Calculated properties

Within ωB97M-V//ωB97X-D3(BJ), gaseous SnO2 (name: tin dioxide) is found to have an O 2p character of the orbital vacated on vertical ionization of 94 %, a Sn 5p character of the orbital vacated on vertical ionization of 4 % and a r_rms (ionized orbital, vertical ionization) of 1.4 angstrom.
gaseous B(OMe)3 (name: trimethoxyborane) was studied in ωB97M-V//ωB97X-D3(BJ), where its O 2p character of the orbital vacated on vertical ionization equals 77 %, its H 1s character of the orbital vacated on vertical ionization equals 15 %, its C 2p character of the orbital vacated on vertical ionization equals 7 % and its r_rms (ionized orbital, vertical ionization) equals 1.8 angstrom.
gaseous HCHO (name: formaldehyde) was studied in ωB97M-V//ωB97X-D3(BJ), where its O 2p character of the orbital vacated on vertical ionization equals 74 %, its H 1s character of the orbital vacated on vertical ionization equals 22 % and its r_rms (ionized orbital, vertical ionization) equals 1.2 angstrom.
Within ωB97M-V//ωB97X-D3(BJ), gaseous Pt(OH)2 (name: dihydroxoplatinum) (remark: a ground state's spin is unsure; spin-contaminated) is found to have an O 2p character of the orbital vacated on vertical ionization of 56 %, a Pt 5d character of the orbital vacated on vertical ionization of 43 % and a r_rms (ionized orbital, vertical ionization) of 1.5 angstrom.
Within ωB97M-V//ωB97X-D3(BJ), gaseous Sn(OtBu)4 (name: tetrakis(tert-butoxo)tin) is found to have an O 2p character of the orbital vacated on vertical ionization of 70 %, a C 2p character of the orbital vacated on vertical ionization of 22 % and a r_rms (ionized orbital, vertical ionization) of 1.8 angstrom.
gaseous Hf(OMe)4(OH2) (name: aquatetramethoxohafnium) was studied in ωB97M-V//ωB97X-D3(BJ), where its O 2p character of the orbital vacated on vertical ionization equals 79 %, its H 1s character of the orbital vacated on vertical ionization equals 14 %, its C 2p character of the orbital vacated on vertical ionization equals 6 % and its r_rms (ionized orbital, vertical ionization) equals 2.5 angstrom.
Within ωB97M-V//ωB97X-D3(BJ), gaseous CrO3 (name: chromium trioxide) (remark: spin-contaminated) is found to have an O 2p character of the orbital vacated on vertical ionization of 99 % and a r_rms (ionized orbital, vertical ionization) of 1.6 angstrom.
Within ωB97M-V//ωB97X-D3(BJ), gaseous BF3(OMe2) (name: (dimethyl ether)trifluoroboron) is found to have an O 2p character of the orbital vacated on vertical ionization of 59 %, a H 1s character of the orbital vacated on vertical ionization of 20 %, a C 2p character of the orbital vacated on vertical ionization of 11 %, a F 2p character of the orbital vacated on vertical ionization of 8 % and a r_rms (ionized orbital, vertical ionization) of 1.5 angstrom.
Within ωB97M-V//ωB97X-D3(BJ), gaseous HfF(OH)3 (name: fluorotrihydroxohafnium) is found to have an O 2p character of the orbital vacated on vertical ionization of 99 % and a r_rms (ionized orbital, vertical ionization) of 2.0 angstrom.
gaseous SiO2 (name: silicon dioxide) was studied in ωB97M-V//ωB97X-D3(BJ), where its O 2p character of the orbital vacated on vertical ionization equals 97 % and its r_rms (ionized orbital, vertical ionization) equals 1.6 angstrom.
Within ωB97M-V//ωB97X-D3(BJ), gaseous HfOF2 (name: difluorooxohafnium) is found to have an O 2p character of the orbital vacated on vertical ionization of 81 %, a Hf 5d character of the orbital vacated on vertical ionization of 11 %, a F 2p character of the orbital vacated on vertical ionization of 6 % and a r_rms (ionized orbital, vertical ionization) of 1.2 angstrom.
Within ωB97M-V//ωB97X-D3(BJ), gaseous SnOF2 (name: difluorooxotin) is found to have an O 2p character of the orbital vacated on vertical ionization of 92 %, a Sn 5p character of the orbital vacated on vertical ionization of 4 % and a r_rms (ionized orbital, vertical ionization) of 1.0 angstrom.
Within ωB97M-V//ωB97X-D3(BJ), gaseous TeO2F (name: fluorodioxotellurium) is found to have an O 2p character of the orbital vacated on vertical ionization of 87 %, a Te 5s character of the orbital vacated on vertical ionization of 4 % and a r_rms (ionized orbital, vertical ionization) of 1.4 angstrom.
Within ωB97M-V//ωB97X-D3(BJ), gaseous ZrCl3(OiPr) (name: trichloro(isopropoxo)zirconium) is found to have an O 2p character of the orbital vacated on vertical ionization of 46 %, a Cl 3p character of the orbital vacated on vertical ionization of 19 %, a C 2p character of the orbital vacated on vertical ionization of 16 %, a H 1s character of the orbital vacated on vertical ionization of 14 % and a r_rms (ionized orbital, vertical ionization) of 2.1 angstrom.
gaseous THF (name: tetrahydrofuran) was studied in ωB97M-V//ωB97X-D3(BJ), where its O 2p character of the orbital vacated on vertical ionization equals 67 %, its H 1s character of the orbital vacated on vertical ionization equals 22 %, its C 2p character of the orbital vacated on vertical ionization equals 9 % and its r_rms (ionized orbital, vertical ionization) equals 1.4 angstrom.
Within ωB97M-V//ωB97X-D3(BJ), gaseous PO2Cl (name: chlorodioxophosphorus) is found to have an O 2p character of the orbital vacated on vertical ionization of 75 %, a Cl 3p character of the orbital vacated on vertical ionization of 23 % and a r_rms (ionized orbital, vertical ionization) of 1.8 angstrom.
gaseous (SiF3)2O (name: hexafluorodisiloxane) was studied in ωB97M-V//ωB97X-D3(BJ), where its O 2p character of the orbital vacated on vertical ionization equals 65 %, its F 2p character of the orbital vacated on vertical ionization equals 33 % and its r_rms (ionized orbital, vertical ionization) equals 1.7 angstrom.
gaseous SnCl3(OCH2CF3) (name: trichloro(2,2,2-trifluoroethoxo)tin) was studied in ωB97M-V//ωB97X-D3(BJ), where its O 2p character of the orbital vacated on vertical ionization equals 70 %, its C 2p character of the orbital vacated on vertical ionization equals 8 %, its Cl 3p character of the orbital vacated on vertical ionization equals 6 %, its F 2p character of the orbital vacated on vertical ionization equals 6 %, its H 1s character of the orbital vacated on vertical ionization equals 5 % and its r_rms (ionized orbital, vertical ionization) equals 1.6 angstrom.
Within ωB97M-V//ωB97X-D3(BJ), gaseous LuOF (name: fluorooxolutetium) is found to have an O 2p character of the orbital vacated on vertical ionization of 85 %, a portion of the vertically ionised orbital falling outside the shells occupied in the free atoms of 6 % and a r_rms (ionized orbital, vertical ionization) of 1.2 angstrom.
Within ωB97M-V//ωB97X-D3(BJ), gaseous SbO(OH)2 (name: dihydroxooxoantimony) is found to have an O 2p character of the orbital vacated on vertical ionization of 95 % and a r_rms (ionized orbital, vertical ionization) of 1.2 angstrom.
gaseous Hf(OMe)4(NHMe2) (name: (dimethylamine)tetramethoxohafnium) was studied in ωB97M-V//ωB97X-D3(BJ), where its O 2p character of the orbital vacated on vertical ionization equals 79 %, its H 1s character of the orbital vacated on vertical ionization equals 14 %, its C 2p character of the orbital vacated on vertical ionization equals 5 % and its r_rms (ionized orbital, vertical ionization) equals 2.4 angstrom.
Within ωB97M-V//ωB97X-D3(BJ), gaseous ZnMe(OEt) (name: ethoxo(methyl)zinc) is found to have an O 2p character of the orbital vacated on vertical ionization of 74 %, a H 1s character of the orbital vacated on vertical ionization of 16 %, a C 2p character of the orbital vacated on vertical ionization of 5 % and a r_rms (ionized orbital, vertical ionization) of 1.4 angstrom.
Within ωB97M-V//ωB97X-D3(BJ), gaseous WF5(OiPr) (name: pentafluoro(isopropoxo)tungsten) is found to have an O 2p character of the orbital vacated on vertical ionization of 41 %, a C 2p character of the orbital vacated on vertical ionization of 32 %, a H 1s character of the orbital vacated on vertical ionization of 11 %, a F 2p character of the orbital vacated on vertical ionization of 9 %, a W 5d character of the orbital vacated on vertical ionization of 4 % and a r_rms (ionized orbital, vertical ionization) of 1.8 angstrom.
Within ωB97M-V//ωB97X-D3(BJ), gaseous MoO2Cl(OiPr) (name: chloro(isopropoxo)dioxomolybdenum) is found to have an O 2p character of the orbital vacated on vertical ionization of 68 %, a C 2p character of the orbital vacated on vertical ionization of 20 %, a Cl 3p character of the orbital vacated on vertical ionization of 5 % and a r_rms (ionized orbital, vertical ionization) of 1.9 angstrom.